crystal; system; theory; remark; absolute IR intensity A per cell (E-field perpendicular to the surface) [km/mol]
OH-terminated α-cristobalite SiO₂(101) with 4.9 single Si-OH groups per nm²; "band of the bend of OH bonded to Hf (mixed with the Hf-O stretch of OH bonded to Hf; torsion of OH bonded to Si; the lower in wavenumber of 2 such; one mode per cell) at the reacting site before the step O-HfCl(OH)2* + H2O → O-Hf(OH)3* + HCl (earlier: HfCl4 binds at O-H and loses Cl as HCl, then H2O replaces the grafted group's Cl with OH, releasing HCl (twice)), 1.6 nm² cell"; rev-vdW-DF2; not checked against measurements; 7.5
bare p(2x2) Si(100) slab with buckled Si–Si dimers; band of the Si-Cl stretch of Cl bonded to Si (one mode per cell) at the reacting site after the step SiMe3Cl → SiMe3* + Cl*, 1.2 nm² cell; DFT-PBEsol; "not checked against measurements; the product may have lower forms"; 12